O-modified Al(111) (3.6 O nm⁻² added to the bare surface), recoil ejection of O from the surface, kick along the outward normal to the O atom, which has 3 O-Al bonds to the surface and is outermost, 0.83 nm² cell at 0 K, one trajectory after a recoil of 9.299 eV by r2SCAN molecular dynamics => peak retarding force on the recoiling oxygen atom 5.14 eV/Å, upward displacement of the O atom at maximum force 0.98 Å, polar angle of the outgoing velocity as the O comes free 7 deg, kinetic energy of O parallel to the surface at the moment of escape 0.01 eV, lattice kinetic energy as the departing O atom clears the slab 0.34 eV, maximum substrate atom displacement at the moment of O escape 0.71 Å
W(110)-(2×1)-O, 0.5 ML O in threefold hollow sites, recoil ejection of O from the surface, kick 25° from the outward normal at a random open azimuth to the O atom, which has 3 O-W bonds to the surface and is outermost, 1.13 nm² cell at 0 K, one trajectory after a recoil of 8.207 eV by r2SCAN molecular dynamics => peak retarding force on the recoiling oxygen atom 5.35 eV/Å, upward displacement of the O atom at maximum force 0.72 Å, polar angle of the outgoing velocity as the O comes free 49 deg, kinetic energy of O parallel to the surface at the moment of escape 0.39 eV, lattice kinetic energy as the departing O atom clears the slab 0.20 eV, maximum substrate atom displacement at the moment of O escape 0.15 Å